Computed values

Compound & Symmetry & measured & Method & Calculated band gap [eV] \\
\hline
Zr2Ru12Si7 & P-6 & - & DFT-r2SCAN & 0.00 \\
SiO2 & Pmma & SiO2 (amorphous, fused silica): band gap = 9.0 eV (298 K) & DFT-HSE06 & 7.20 \\